- KCoAu3(CN)6 (P312): DFT (r2SCAN) modulus of the nitrogen nuclear quadrupole coupling e²Qq/h 3.12 MHz, highest NQR transition frequency for N 2.37 MHz
- C5H3CuIN3S (P21/c): r²SCAN+rVV10 copper 3d occupation number per atom 9.7, band center ε_3d − E_VBM of occupied Cu states -1.49 eV, carbon 2p occupation number per atom 2.3, band center ε_2p − E_VBM of occupied C states -6.22 eV, nitrogen 2p occupation number per atom 3.4, band center ε_2p − E_VBM of occupied N states -5.41 eV